Computed values

Formula & Symmetry & Method & Remark & Calculated band gap [eV] \\
\hline
Ba2Sc2O5 & Ima2 & HSE & - & 4.21 \\
monoclinic Ag$_4$In$_3$AsSe$_8$O$_{32}$ & C2/m & r²SCANh & - & 2.84 \\
Cu2HgSiTeS3 & Cm & r²SCAN & - & 0.52 \\
orthorhombic CdPrKTe$_3$ & Cmcm & HSE & 4f levels left out & 2.06 \\
triclinic Fe$_4$Li$_8$O$_{11}$ & P1 & HSE & - & 2.11 \\
triclinic Bi$_2$Na$_4$O$_5$ & P-1 & HSE & - & 3.28 \\
tetragonal TlAs & P4/nmm & r²SCAN+rVV10 & - & 0.00 \\
tetragonal SnTa$_8$ & I4/mmm & r²SCAN & - & 0.00 \\
tetragonal MnBi$_{31}$O$_{32}$Se$_{16}$ & P4mm & HSE & - & 1.16 \\
monoclinic InZn$_2$AgTe$_4$ & Pm & HSE & - & 0.88 \\
rhombohedral Ga$_2$HgTe$_2$ & R-3m & HSE & - & 0.79 \\
rhombohedral Ta$_4$Ba$_3$O$_{12}$F$_2$ & R-3m & r²SCAN & - & 3.74 \\
SrCa2F6 & I4/mmm & r²SCAN+rVV10 & - & 7.64 \\
cubic Ag$_3$SbO$_4$ & P-43n & HSE & - & 0.47 \\
half-Heusler MgLiAs & - & HSE & - & 1.94 \\
triclinic ReIn$_8$Mg$_7$F$_{40}$ & P-1 & HSE & - & 0.00 \\